* ordered ScTa₀.₅Nb₀.₅O₄ (space group P2, no. 3), same cell size and shape as Lu₂TaNbO₈: r²SCAN theoretical E_gap 3.79 eV
* Ti3Si (space group Pmmn): HSE theoretical E_gap 0.00 eV